Computed values

Crystal  Symmetry  Functional  Result
MnNi14Ir  Amm2  r²SCAN  electrons per atom (filled shells, Mn 3d) 5.7; band centre from the Fermi level (filled shells, Mn 3d) -2.78 eV; electrons per atom (filled shells, Ni 3d) 8.8; band centre from the Fermi level (filled shells, Ni 3d) -2.29 eV; electrons per atom (filled shells, Ir 5d) 8.1; band centre from the Fermi level (filled shells, Ir 5d) -3.66 eV
aluminum selenate  R-3  r²SCAN  mean Bader basin volume (Al) 3.2 Å³; mean Bader basin volume (Se) 7.8 Å³; mean Bader basin volume (O) 15.4 Å³